Calculated properties

| Formula | Symmetry | System | Method | Remark | Result |
|---|---|---|---|---|---|
| bare RuAl(110) | - | surface Ru atom (bonded to 6 Al and 4 Ru, and to Cl of the adsorbate; 0.2 Å above the adsorbate-free surface's top heavy atom; one of 4 alike) beside intact adsorbed WCl5, coverage 1.00 per nm² | r2SCAN on r2SCAN+rVV10 geometries | at best metastable, as a reacted form is lower; may include a change of magnetic state | Bader charge of Ru with the core hole (hole charge included) -1.29 e; local spin moment of Ru in the presence of the core hole -0.02 μB |
| tetragonal TiAl3 | #139 | substitutional Ru on the Al site, most favorable crystallographically distinct site | r2SCAN meta-GGA | - | Bader charge on Ru -2.77 e; local magnetic moment on Ru 0.0 μB; relaxation volume ΔV_rel -2.4 Å3; nearest Ru–Al separation 2.68 Å; nearest Ru–Ti separation 2.80 Å |
| bare Ru(0001) | - | surface Ru atom (bonded to 9 Ru, and to O of the adsorbate; level with the adsorbate-free surface's top heavy atom) beside intact adsorbed H2O, coverage 0.99 per nm² | r2SCAN on r2SCAN+rVV10 geometries | - | initial-state Bader charge of Ru (no core hole) 0.10 e; Bader charge of Ru with the core hole (hole charge included) -0.17 e |
| bare W(110) | - | Ru atom (bonded to 4 W of the surface) of reacted RuO4 (split into Ru (on W) and 4 × O (on W)), coverage 0.88 per nm² | r2SCAN on r2SCAN+rVV10 geometries | other products may be lower | initial-state Bader charge of Ru (no core hole) -0.47 e; Bader charge of Ru with the core hole (hole charge included) -0.57 e; Bader electrons gained by the adsorbate upon core-hole creation (overestimates the charge transfer) 1.10 |
| an extra Ru atom in hydrogenated amorphous silicon carbonitride (SiCN:H) with 21% H | - | charge +2, mean over cells' lowest sites | r2SCAN meta-GGA | the glass is a bond-switching model; charge or spin leaves the guest in some cells; the guest binds to a flaw of the glass in some cells | Bader charge of Ru 0.06 e; total spin magnetic moment 1 μB |
| single Ru atom on S-deficient freestanding monolayer 1T-PtS2, one S atom removed from the top surface | - | as adsorbed, bottom-side approach | r2SCAN+rVV10 | - | Bader charge of Ru 0.59 e; Hirshfeld magnetic moment of Ru 1.57 μB; total spin magnetic moment 2 μB; minimum Ru–S separation 2.21 Å; minimum Ru–Pt separation 2.65 Å |
| Mo2C | Pbcn | interstitial Ru | r2SCAN meta-GGA | - | Bader charge on Ru -0.38 e; local magnetic moment on Ru 0.0 μB; relaxation volume ΔV_rel 16.0 Å3; nearest Ru–Mo separation 2.24 Å; nearest Ru–C separation 2.26 Å |
| amorphous HfO2 with one added Ru atom | - | charge state +3, averaged over the lowest-energy site in each cell | r2SCAN meta-GGA | a learned potential made the glass | Bader charge of Ru 1.45 e; total spin magnetic moment 1 μB |
| amorphous TaN with one added Ru atom | - | relaxed from the largest voids, site-averaged | r2SCAN meta-GGA | a learned potential made the glass | electrons lost by Ru at its resting site (Bader analysis) -0.23 e; volume enclosed by the zero-flux surfaces around Ru at its equilibrium site 17.0 Å3; m_Ru at the local minimum 0.0 μB; nearest-neighbour distance from Ru at its equilibrium position 2.06 Å |
| extra Ru atom in fluorosilicate glass (SiOF) with 7% F | - | charge state +1, averaged over cells | r2SCAN meta-GGA | the glass is a bond-switching model | QTAIM charge of Ru at the transition state of migration 0.81 e; transition-state total magnetic moment for migration 3 μB; minimum Ru–neighbour separation at the saddle point of the migration path 2.28 Å; deformation energy of the glass at the diffusion transition state 0.51 eV |
| hexagonal VN | #187 | migration of the Ru interstitial | r2SCAN meta-GGA | - | Bader charge of Ru in the lowest-energy configuration 0.53 e; m_Ru, lowest-energy state 0.0 μB; ΔV_rel (ground state) 21.9 Å3; shortest Ru-N distance in the lowest-energy state 1.95 Å; shortest Ru-V distance in the lowest-energy state 2.13 Å |
| Ru adatom on free-standing 1L 1H-WS2 with one top-face S atom exchanged for O | - | relaxed adsorption geometry, approach from above | r2SCAN+rVV10 | - | Bader charge of Ru 0.44 e; Hirshfeld magnetic moment of Ru 1.57 μB; total spin magnetic moment 2 μB; minimum Ru–S separation 2.25 Å; minimum Ru–O separation 2.26 Å; minimum Ru–W separation 2.63 Å |